Simulation summary

HISS gives the (001) surface of CoNi2 (Immm) (7.3 Å film) (remark: doubtful: it includes the strain energy of another functional's geometry) a surface energy per unit area of 1.52 J m-2.
MACE-MPA-0 (machine-learned potential) predicts that the (010) surface of Hg3ZnS4 (Cm) (6.1 Å film) has a surface energy per unit area of 0.22 J m-2.